Calculations on C_O with added H near the a-HfO2/a-InGaZnO4 interface (6.1 angstroms inside the InGaZnO4 (amorphous) from interface 1) with HSE06 hybrid DFT (remark: one site in one model; its depth differs with its charge) yield a net spin moment, q = +4 of 1 Bohr magnetons and a max. Hirshfeld spin per atom (Zn, q = +4) of 0.33 Bohr magnetons.
Calculations on a La-on-Hf substitution adjacent to a P-on-Si substitution in hafnon (hafnium silicate) (charge +1, spin 1/2, about C2v symmetry, nucleus: O with 1 Si at 1.61 Å and 2 Hf at 2.09 to 2.34 Å, 4.18 Å from the atom with the most spin, mean of 2 alike) with PBEsol on HSE06 geometries (remark: not a gapped ground state in this method) yield a ¹⁷O isotropic hyperfine coupling constant of -3.17 MHz, a ¹⁷O dipolar hyperfine coupling T (A∥ = a_iso + 2T) of -6.30 MHz, an electric quadrupole interaction constant eQV_zz/h of O-17 of 2.57 MHz and a spin density integrated over the atom's Voronoi cell of 0.046 electrons.
Calculations on Ga_P at the B core of the 30° Shockley partial dislocation in boron phosphide (space group F-43m) (Burgers vector 1/6⟨112⟩, line along ⟨110⟩, glide plane (111), core structure: glide set, with its core atoms paired along the line, one defect per 12.8 Å of line) with HSE06 on r2SCAN geometries (remark: not checked against measurements) yield an equilibrium charge state q at the dislocation core for EF = E_VBM + Eg/2 of 0.00 e, an equilibrium charge state q in the bulk for EF = E_VBM + Eg/2 of -1 e, a charge transition level ε(+1/0) at the dislocation core, relative to the bulk VBM of 0.24 eV, a charge transition level ε(0/-1) at the dislocation core, relative to the bulk VBM of 1.35 eV, an ε(+1/0) − E_VBM in the bulk of 0.13 eV and an ε(0/-1) − E_VBM in the bulk of 0.63 eV.
Calculations on an O atom (bonded to 2 Ga and 2 Zn at 1.84 to 2.11 Å) in amorphous Ga-Zn oxide (Ga:Zn = 5:1) (defect-free, quenched sample 8) with r2SCAN with semicore states (remark: such values missed their lab check; a learned potential made the glass) yield an electric quadrupole coupling constant C_Q of the O-17 nucleus of 2.50 MHz.
Calculations on the reaction O-Mn(EtCp)* + H2O → O-Mn(OH)* + EtCpH (co-reactant's ligand exchange; following O-H* + Mn(EtCp)2 → O-Mn(EtCp)* + EtCpH; the grafted Mn is bonded to one O and one OH of the surface) on α-cristobalite SiO2(101) with 4.9 single Si-OH groups per nm² (in-plane supercell area 1.63 nm²) with r2SCAN+rVV10 yield a Bader charge of the reacting Mn atom at the transition state of 1.47 e, a Bader charge of the reacting O atom at the transition state of -1.22 e and a Bader charge of the reacting H atom at the transition state of 0.42 e.
Calculations on an Al-on-Hf substitution adjacent to a N-on-O substitution in o-hafnium oxide (space group Pca21) (charge +1, spin 1/2, on the O site with 3 Hf at a mean 2.10 Å, about C1 symmetry, nucleus: Hf with 6 O at 2.03 to 2.20 Å and 1 N at 2.34 Å, 2.34 Å from the atom with the most spin) with r2SCAN on HSE06 geometries (remark: the electron may be partly the host's own; the isotropic part lacks core polarization) yield a ¹⁷⁷Hf isotropic hyperfine parameter a_iso of -17.0 MHz and a ¹⁷⁷Hf anisotropic hyperfine parameter b (A∥ = a + 2b) of -0.66 MHz.
With ωB97M-V/C-PCM//B3LYP-D4, we obtain for the cleavage of the Ti–O bond by H3PO4 in water for the Ti(OH)2F-OTi(OH)3 cluster model of TiO2 (with 3 extra explicit water molecules and 1 M etchant, route where the new group first attaches to the metal) (remark: this method missed its lab check; the change with temperature is unreliable; the vibrations don't confirm a saddle; the metal has fewer neighbors than in many solids, so may react far more easily than its film; the metal may hold too few waters; ωB97M-V's barriers on metals are below measured ones; forms with a further bridge, which can be much lower, were left out) a common logarithm of the transition-state theory (TST) rate per bond per second in 1 molar etchant at 80 °C of 3.2 and a common logarithm of the transition-state theory (TST) rate per bond per second in 1 molar etchant at 160 °C of 4.7.
With PBE0-D3(BJ)//ωB97X-D3(BJ), we obtain for the gas-phase TaH2I3···BH3 adduct formed prior to ligand exchange to TaH3I2 and BH2I (singlet state) (remark: not checked against measurements) a 298 K enthalpy referenced to the isolated reactants of -193.5 kJ/mol.
With ωB97X-D3(BJ), we obtain for the gas-phase ligand-exchange reaction Zr(CH3)3Cl + Al(CH3)3 → Zr(CH3)4 + Al(CH3)2Cl a S(products) − S(reactants) at 298 K and 1 bar of 11.2 J/(mol K) and a change in zero-point energy on reaction of -2.9 kJ/mol.
With PBEsol ΔSCF on r2SCAN+rVV10 geometries, we obtain for a surface O atom (bonded to H and Al; accepting an H bond from O; level with the adsorbate-free surface's top heavy atom) beside intact adsorbed AlCl3 on AlN(0001) with three OH and one H2O per four outermost Al atoms, one on each (1.00 nm⁻² coverage) (remark: its lab check passed, but had no case like this; the slab has an unscreened polarization field; the surface is metastable, as it has a lower form; the slab's own field lowers the top's lines by roughly 0.55 eV against the substrate's; a bond of the surface opens) a BE(O 1s) relative to E_vac of the surface prior to adsorption (single-line experimental calibration) of 536.35 eV.
With HSE06 ΔSCF on r2SCAN geometries, we obtain for an Al-on-Ge substitution adjacent to an As-on-Ge substitution in argutite (germanium dioxide) (charge 0, atom: As with 6 O at 1.80 to 1.87 Å, part of the defect) (remark: such values missed their lab check) an As 3d core-level shift with respect to As_Ge in the +1 charge state of -0.43 eV.
With HSE06 hybrid DFT, we obtain for Al on Si's site next to N on O's site in ZrSiO4 (space group I41/amd) (charge +3, spin 1/2, about C1 symmetry, nucleus: O with 1 N at 1.16 Å and 2 Zr at 2.44 to 2.65 Å, 1.16 Å from the atom with the most spin) an integrated p spin density inside the atomic PAW sphere of 0.161 electrons.
Calculations on an N atom (in C6H18N3Sn; bonded to 2 C and Sn; accepting an H bond from O) of the adsorbed product of the step O-H* + Sn(NMe2)4 → O-Sn(NMe2)3* + HNMe2 on hydroxylated ZnO(10-10) surface of wurtzite with 3.0 terminal OH, 3.0 bridging OH and 3.0 H2O molecules per nm² (0.75 nm⁻² coverage) with PBEsol ΔSCF on r2SCAN+rVV10 geometries (remark: its lab check passed, but had no case like this; the product may have lower forms) yield a BE(N 1s) relative to E_vac of the surface prior to adsorption (single-line experimental calibration) of 403.09 eV.
Calculations on the gas-phase reaction Hf(NCO)(OMe)3 → Hf(OMe)3 + NCO with a collision-limit estimate on r2SCAN-D4//PBE0-D3(BJ) (remark: not checked against measurements) yield an upper bound on log10(k∞/s⁻¹) at 200 °C of -37.0, an upper bound on log10(k∞/s⁻¹) at 300 °C of -27.1 and an upper bound on log10(k∞/s⁻¹) at 400 °C of -20.1.
With r2SCAN meta-GGA, we obtain for a Zn atom (bonded to 4 O; to 5 O without the defect; 3.70 Å from the defect) at an O vacancy holding two H (charge +2; as one H on metal and a hydroxyl; the missing O was bonded to 4 In; nearest metals In at 2.1 Å, In at 2.3 Å, In at 2.3 Å, In at 2.7 Å and Zn at 3.7 Å) in amorphous In-Zn mixed oxide with a molar In-to-Zn ratio of 2:1 (remark: such values missed their lab check; a learned potential made the glass) an electric quadrupole interaction constant C_Q(⁶⁷Zn) of 33.3 MHz and an electric-field-gradient (EFG) asymmetry η of 0.42.
Calculations on a vanadium-on-Zr substitution in m-zirconia (charge -2, spin 3/2, about C1 symmetry, nucleus: Zr with 7 O at 2.03 to 2.28 Å, 3.14 Å from the atom with the most spin) with PBEsol on HSE06 geometries (remark: hardly checked against measurements for such a metal; the isotropic part is numerically unsure by about 3 MHz; the isotropic part lacks core polarization) yield an a_iso(⁹¹Zr) of -1.70 MHz.